{"compound": "Nb4 cluster on freestanding monolayer MoS2 with one in 16 top S atoms missing", "system": "unreacted with the surface", "method": "HSE06+D3(BJ)//r2SCAN+rVV10", "remark": "the same calculation in r2SCAN+rVV10 missed its lab check; rests on an intact structure that is metastable against reacting with the surface; the flat form isn't level", "flat-lying to heaped or upright conversion energy [eV]": 0.88}
{"compound": "2-atom Mn cluster on θ-TaN(0001) terminated by one monolayer of NH in the next N positions", "system": "unreacted with the surface", "method": "r2SCAN+rVV10", "remark": "this method missed its lab check; rests on an intact structure that is metastable against reacting with the surface; the slab's magnetism may be an artefact; an idealized termination", "flat-lying to heaped or upright conversion energy [eV]": 0.79}
{"compound": "Nb_2/β-Si3N4(10-10) with surface NH2 and NH densities of 4.5 and 4.5 nm⁻², respectively", "system": "unreacted with the surface", "method": "r2SCAN+rVV10", "remark": "this method missed its lab check; may include a change of the surface itself; rests on an intact structure that is metastable against reacting with the surface; the flat form isn't level", "flat-lying to heaped or upright conversion energy [eV]": -0.09}
{"compound": "cluster of 5 Sb atoms on a single layer of 1T-HfS2", "system": "unreacted with the surface", "method": "r2SCAN+rVV10", "remark": "this method missed its lab check", "flat-lying to heaped or upright conversion energy [eV]": -1.30}
{"compound": "cluster of 5 Sn atoms on a single layer of 1T-PtSe2", "system": "unreacted with the surface", "method": "DFT (PBEsol)", "remark": "the same calculation in r2SCAN+rVV10 missed its lab check", "flat-lying to heaped or upright conversion energy [eV]": -0.37}
{"compound": "Sn_2 on H-terminated Si(100)-(2×1), one H per dimer atom", "system": "unreacted with the surface", "method": "HSE06+D3(BJ)//r2SCAN+rVV10", "remark": "the same calculation in r2SCAN+rVV10 missed its lab check; rests on an intact structure that is metastable against reacting with the surface; the flat form isn't level", "flat-lying to heaped or upright conversion energy [eV]": 0.64}
{"compound": "a 5-atom Ti cluster on monolayer MoSe2", "system": "unreacted with the surface", "method": "DFT (PBEsol)", "remark": "the same calculation in r2SCAN+rVV10 missed its lab check; rests on an intact structure that is metastable against reacting with the surface", "flat-lying to heaped or upright conversion energy [eV]": 0.00}
{"compound": "a 2-atom Fe cluster on bare MgO(100)", "system": "unreacted with the surface", "method": "DFT (PBEsol)", "remark": "the same calculation in r2SCAN+rVV10 missed its lab check; the heaped form may be barely stable, or a saddle", "flat-lying to heaped or upright conversion energy [eV]": 0.66}
{"compound": "a 3-atom Sn cluster on TiN(111), with a full layer of F in the places of the next N", "system": "unreacted with the surface", "method": "RPBE", "remark": "the same calculation in r2SCAN+rVV10 missed its lab check; an idealized termination", "flat-lying to heaped or upright conversion energy [eV]": 0.00}
{"compound": "Re_5 cluster supported on a MoTe2 monolayer", "system": "unreacted with the surface", "method": "DFT (PBEsol)", "remark": "the same calculation in r2SCAN+rVV10 missed its lab check; rests on an intact structure that is metastable against reacting with the surface; the flat form isn't level", "flat-lying to heaped or upright conversion energy [eV]": -2.02}
{"compound": "cluster of 4 Co atoms on the clean rutile TiO2(110) surface", "system": "unreacted with the surface", "method": "rev-vdW-DF2", "remark": "the same calculation in r2SCAN+rVV10 missed its lab check; another search's cluster is lower in this method; depends on the slab's thickness", "flat-lying to heaped or upright conversion energy [eV]": -0.20}
{"compound": "a 4-atom Nb cluster on Al(111)", "system": "unreacted with the surface", "method": "DFT (PBEsol)", "remark": "the same calculation in r2SCAN+rVV10 missed its lab check; rests on an intact structure that is metastable against reacting with the surface", "flat-lying to heaped or upright conversion energy [eV]": 0.93}